Simulation summary

When the complex formed by Ca replacing Al and Ca replacing Al in wurtzite AlN in P6_3mc (charge 0, spin 1, about C1 symmetry, nucleus: Al with 4 N at 1.85 to 1.90 Å, 3.45 Å from the atom with the most spin) is calculated with PBEsol on HSE06 geometries (remark: the isotropic part lacks core polarization), the ²⁷Al isotropic hyperfine coupling constant is -10.6 MHz and the ²⁷Al dipolar hyperfine coupling b (A_∥ = a_iso + 2b) is 0.26 MHz. We ran ωB97M-V/SMD//B3LYP-D4 with no outer waters on [Zr(C4H4O5)(H2O)5]²⁺ in aqueous solution (distorted capped trigonal prismatic, singlet, ligand bound by 1 alcohol O and 1 carboxyl O, protonated at carboxyl O; ligand, in any protonation state: L-malate) and found that its highest occupied orbital eigenvalue ε_H is -10.214 eV, its ε_LUMO (orbital may be diffuse) is 0.390 eV, its implicit solvation energy is -996.5 kJ/mol and its electric dipole moment with respect to the center of mass is 23.97 D. We ran DFT (r2SCAN) on Sc diffusion in bulk Rh (remark: this method missed its lab check) and found that its energy barrier for migration of the pair formed by Sc on a Rh site and a Rh vacancy is 1.83 eV. We ran harmonic transition-state theory on r2SCAN+rVV10//rev-vdW-DF2 on the dissociation of adsorbed SiH2I2 into adsorbed SiH2I and adsorbed I on the Si-terminated (111) surface of CoSi2 precovered with 4.0 cyclopentadienyl (Cp) per nm² (slab area 1.49 × 10⁻¹⁴ cm² per cell) (remark: the same calculation in rev-vdW-DF2 missed its lab check on clean surfaces' barriers; the layer has a lower arrangement that the search missed; a lower path may have been missed; no saddle, and the path may rise further) and found that its log10(k_1/s⁻¹), forward step, T = 200 °C is -1.0, its log10(k_1/s⁻¹), forward step, T = 300 °C is 1.4, its log10(k_1/s⁻¹), forward step, T = 400 °C is 3.1 and its log10(reaction probability per collision from the gas) at 300 °C, site blocking by the layer ignored is -10.6. We ran r2SCAN+rVV10 with HSE06 band edges on Ar at an interstitial site in cubic ordered InAs0.25P0.75 in P-43m (chemically ordered alloy) (remark: the carriers may be the host's own; a lower state may be missing) and found that its ZPL for capture of a valence-band hole (initial charge state +1) is 0.66 eV. We ran r2SCAN ΔSCF on r2SCAN+rVV10 geometries on an N atom (in C8H24N4Ta; bonded to 2 C and Ta; one of 2 alike) of the adsorbed product of the step O-H* + Ta(NMe2)5 → O-Ta(NMe2)4* + HNMe2 on hydroxylated monoclinic HfO2 (001) facet with 7.6 μ-OH groups per nm² (surface coverage 0.95 nm⁻²) (remark: its lab check passed, but had no case like this; the product may have lower forms) and found that its BE(N 1s) relative to E_vac of the surface prior to adsorption (single-line experimental calibration) is 402.81 eV. When Ar segregated at the Σ7 (21-30)[0001] symmetric tilt grain boundary in hcp Ru (solute on the Ru site 0.6 Å away from the interface plane, boundary area of 0.61 nm² per solute atom) is calculated with DFT (r2SCAN) (remark: this method missed its lab check), the segregation energy relative to a substitutional site in bulk Ru (negative = favorable segregation) is -1.98 eV. We ran rev-vdW-DF2 on an ordered monolayer of the phosphonic acid C11H25O3P (R-PO(OH)2 → RPO3H* + H*, R = undecyl, H* on a surface anion) on uncoated wurtzite-phase ZnO (10-10) (grafting density 2.39 molecules/nm², 2 per simulation cell) (remark: protons moved, so the layer isn't quite the equation's product) and found that its number of gauche defects in the tails is 0 per cell, its number of adsorbate–surface bonds averaged over the molecules is 2 per molecule and its mean molecule–substrate oxygen–zinc bond distance is 1.94 Å. When an O atom (bonded to 1 Ga and 3 Zn at 1.91 to 2.09 Å) in amorphous GaZnO_x (Ga/Zn = 1/2) (undefected host, quenched structure no. 3) is calculated with r2SCAN with semicore states (remark: such values missed their lab check; a learned potential made the glass), the ¹⁷O quadrupolar coupling constant C_Q is -3.87 MHz. When a free-standing 2.95 nm thick (110) film of tetragonal TiAl in P4/mmm (hkl in the 4-atom cell basis, number of atomic layers = 21, both surfaces terminated by Al) is calculated with RPBE on rescaled r2SCAN geometries (remark: this method missed its lab check on elements' work functions), the WF is 4.06 eV. We ran rev-vdW-DF2 on r2SCAN+rVV10 geometries on one H2 molecule in amorphous GeO2 (at one cell's lowest site, centred 3.01 Å from the nearest atom of the undisturbed glass, closest contact H to O 2.75 Å) (remark: not checked against measurements; a learned potential made the glass) and found that its incorporation energy E_inc (free-gas reference, negative means bound) is -0.15 eV. When the surface reaction N2H4(ads) → 2 NH2(ads) on Ir(111) with 3.1 preadsorbed acetylacetonate ligands per nm² (1.61 nm² cell, acac: acetylacetonate) is calculated with harmonic transition-state theory on rev-vdW-DF2 (remark: this method missed its lab check on clean surfaces' barriers; the layer rearranges into a lower form than its reference; the layer has a lower arrangement that the search missed; the search may have missed a lower arrangement of the layer), the log10 of the reverse reaction rate per site in s⁻¹ at unit coverages and 300 °C is 9.8. We ran r2SCAN+rVV10 on the band of the O-H stretch of OH bonded to Si (one mode per cell) at the reacting site before the step Ga-O-H* + HfCl4 → Ga-O-HfCl3* + HCl (earlier: GaMe3 binds at O-H and loses Me as CH4, then H2O replaces the grafted group's Me with OH, releasing CH4 (twice)) on α-cristobalite SiO2(101) slab bearing 4.9 single silanols (≡Si-OH) per square nanometer of surface (computational cell 1.6 nm² in area) (remark: not checked against measurements) and found that its surface-normal component of the infrared intensity per cell is 4.8 km/mol. When Gd-doped tetragonal (P42/nmc) Hf0.5Zr0.5O2 with Gd on 6.25% of cation sites and compensating vacancies on 1.56% of O sites (+2% biaxial strain relative to the polar phase's (001) plane, lowest-energy orientation for this phase, one Hf15Zr15Gd2O63 SQS cell) is calculated with r2SCAN+rVV10 (remark: this method missed its lab check; the tetragonal cell is distorted, and is tetragonal only on average), the total energy relative to the ferroelectric orthorhombic (Pca2_1) film is -21.1 meV per formula unit. We ran optB86b-vdW on r2SCAN geometries on Sc migration by the vacancy mechanism in NbC in Fm-3m (on Nb's site, paired with a vacancy of Nb) (remark: not checked against measurements) and found that its binding energy of the solute–vacancy pair (positive values mean binding) is -0.07 eV. When a Si atom (bonded to 3 Si at 2.37 to 2.44 Å; 3.2 Å from the defect's centre; 0.8 Å into the Si from the interface) at an O vacancy with added H (charge -1; 2.1 Å into the amorphous Si4O5N2 from the interface) in a stack of Si4O5N2 layer on the (001) surface of silicon is calculated with PBEsol ΔSCF on HSE06 geometries (remark: atoms' shifts narrowly missed their lab check; one small model of the interface; the frozen core made Si's shifts 12% too large in test molecules), the silicon 2p core-electron binding energy relative to its average inside the Si with the defect absent is -1.15 eV, the initial-state part of ΔE_B(Si 2p) w.r.t. the mean E_B of interior sites in the Si with the defect absent is -1.08 eV and the total minus initial-state Si 2p binding energy shift, both relative to the interior average of the defect-free Si is -0.07 eV. We ran HSE06 on r2SCAN geometries on an O atom (bonded to 2 Ga and 1 Zn; 3.34 Å from the defect) at an O vacancy (charge 0; the missing O was bonded to 1 In, 1 Ga and 1 Zn; nearest metals Ga at 1.7 Å, Zn at 1.9 Å, In at 2.4 Å, Zn at 3.0 Å and Zn at 3.5 Å) in amorphous 4:2:3 indium-gallium-zinc oxide (remark: such values missed their lab check; a learned potential made the glass) and found that its ¹⁷O quadrupolar coupling constant C_Q is 4.78 MHz. When the TS for the homogeneous vapor-phase exchange of ligands that converts HfCl4 and BBr3 into HfBrCl3 and BBr2Cl (S = 0 pathway, step 1 of 2) is calculated with ωB97X-D3(BJ), the modulus of the imaginary frequency ω‡ is 159 cm^-1 and the sum of Hirshfeld charges on the atoms of the first reactant is -0.07 e. When the reaction Ta(CH3)3(NH)Cl2* → Ta(CH3)3Cl2* + NH* on N-terminated ε-TaN(10-11) is calculated with rev-vdW-DF2 (remark: this method puts whole depositions too far uphill), the reaction energy with each species adsorbed separately is -1.14 eV. We ran LAK on r2SCAN geometries on an In atom (bonded to 4 O and 1 H; to 5 O without the defect; 1.88 Å from the defect) at an O vacancy holding one H (charge -1; as H on metal; the missing O was bonded to 2 In and 1 Ga; nearest metals Ga at 1.6 Å, In at 1.7 Å, In at 2.4 Å, Zn at 3.3 Å and Zn at 3.7 Å) in amorphous In-Ga-Zn oxide (In:Ga:Zn = 5:1:6) (remark: such values missed their lab check, which had only other elements; a learned potential made the glass; it may ionize in a larger cell; metals trap two of the electrons, and in HSE06 such forms are almost never as stable as charge +1) and found that its ¹¹⁵In C_Q is 250 MHz. We ran DFT (r2SCAN) on the complex formed by Mg replacing Si and B replacing C in 4H-SiC (on a hexagonal Si lattice site and a quasi-cubic C lattice site, total spin moment 1 μB in the 0 charge state and 0 μB in the -1 charge state) (remark: one charge is never the lowest (negative U); such values missed their lab check) and found that its reorganisation energy λ for q = 0, starting at the q = -1 equilibrium geometry is 0.18 eV, its S_HR in charge state 0, from the geometry of charge state -1 is 2.6, its effective phonon energy at charge 0, 0/-1 configuration coordinate is 51 meV, its reorganisation energy λ for q = -1, starting at the q = 0 equilibrium geometry is 0.25 eV, its S_HR in charge state -1, from the geometry of charge state 0 is 3.3 and its effective phonon energy at charge -1, 0/-1 configuration coordinate is 62 meV. When interstitial Cu inside the layer in free-standing monolayer 1T-PtSe2 is calculated with rev-vdW-DF2 (remark: the same atoms are lower as another defect; not checked against measurements), the E_f(q = 0), μ_Cu = μ(fcc Cu) is 2.07 eV. We ran r2SCAN+rVV10 on the reaction O-H* + O-SiH2(NEt2)* → (O)2SiH2* + HNEt2 (later ligand exchange; following O-H* + SiH2(NEt2)2 → O-SiH2(NEt2)* + HNEt2; the grafted Si is bonded to one O of the surface) on Si(100)-2×1 surface with one OH and one H per dimer and all OH groups aligned on one side of the row (simulation box cross-sectional area: 1.18 nm2) (remark: this method missed its lab check on barriers; may be largely strain) and found that its activation energy is 0.81 eV and its backward activation energy from the adsorbed product complex is 0.92 eV. When the reaction Si-O + H2 → Si-H + H-O of one molecule with one Si-O bond in a-SiOₓ (x = 1.5, Si44O66 model) (encounter complex before reaction at one typical 1.6 Å bond, first shell of attacked Si: 4 O, of departing O: 2 Si, angle at O 156°) is calculated with r2SCAN+rVV10 (remark: the glass is a bond-switching model), the Bader charge on Si at the site of attack is 3.27 e, the Bader charge q(O) of the leaving atom is -1.63 e, the net Bader charge on the reacting molecule's attacking H is 0.01 e and the Bader charge on the transferred H atom is 0.00 e.